According to rev-vdW-DF2, Mo(NH)F₃* decomposition to MoNF₃* + H* over Mo/N-terminated β-Mo₂N(001) has a stretched N-H bond length in the TS geometry (bond breaking) of 1.45 Å, a magnitude of the TS imaginary frequency with the slab atoms held fixed of 1328 cm^-1, a Bader charge on the adsorbate in the transition state (net) of -1.54 e and a zero-point energy contribution to the forward activation barrier of -0.16 eV.